DFT results

Q: What does r²SCAN+rVV10 give for Au on As's site in As2Se3 (space group C2/m) (on the 4i site with 3 Se neighbours at a mean 2.47 Å)?
A: The nearest-neighbour Au–Se distance, charge state +2 is 2.54 Å, the magnitude of the Au displacement from its lattice site for defect charge +2 is 0.55 Å, the nearest-neighbour Au–Se distance, charge state 0 is 2.57 Å, the magnitude of the Au displacement from its lattice site for defect charge 0 is 0.62 Å, the nearest-neighbour Au–Se distance, charge state -2 is 2.44 Å and the magnitude of the Au displacement from its lattice site for defect charge -2 is 1.07 Å.

Task: estimate the LAK with a full core hole on r²SCAN geometries result for an O atom (neighbours In at 2.08 Å (which has 5 O), In at 2.08 Å (5 O), In at 2.18 Å (6 O)) in amorphous oxide of In and Zn in the atomic ratio 2:1 (melt-quench model no. 4, without defects, 1 eV smearing, energy calibration from the experimental ZnO peak position) (remark: not checked against measurements; a learned potential made the glass).
Answer: σ_peak (O K-edge absorption, 1st of 3 peaks) 0.84 Mb, maximum cross-section σ_max of O K-edge absorption peak 2 of 3 0.78 Mb and O K-edge absorption cross section at the 3rd of 3 peaks 0.41 Mb

Q: What does ωB97M-V//ωB97X-D3(BJ) give for the process e⁻ + WCl₅(NiPr₂) → WCl₅⁻ + NiPr₂ (DEA, gas phase) (remark: not checked against measurements; far from the other functionals)?
A: The thermochemical threshold E_th(0 K) is -1.89 eV.

Q: What does harmonic transition-state theory on optB88-vdW//rev-vdW-DF2 give for the formation of Al(CH₃)₂* and Cl* from Al(CH₃)₂Cl* on the Al/Co-terminated CoAl(110) slab with PF₃ preadsorbed at a surface density of 3.3 nm⁻² (lateral cell area: 0.91 nm²) (remark: the same calculation in rev-vdW-DF2 missed its lab check on clean surfaces' barriers; the saddle is mainly another motion than the bond's breaking; may be too fast, as any rise to the separated fragments isn't counted)?
A: The log10 of the probability of reaction per impinging gas molecule at 300 °C, provided the layer does not block it is 0.0.